Simulation summary

Calculations on Cs3Re2NCl10 (I4/mmm) with r²SCAN+rVV10 yield a mean Bader charge (Cs) of 0.88 e, a mean Bader charge (Re) of 2.04 e, a mean Bader charge (N) of -0.88 e and a mean Bader charge (Cl) of -0.59 e.
Calculations on TlBiMn2O6 (R3) with r²SCAN+U yield a magnetisation of 0.78 T.